Calculated properties

- Bi₇RhBr₈ (bismuth rhodium bromide) (space group P2₁/c), (102̄) surface plane: r2SCAN+rVV10 surface energy 0.20 J/m²
- Cu₂GeTeS₂ (space group Cc), (112̄) surface plane: r²SCAN surface energy 0.33 J/m²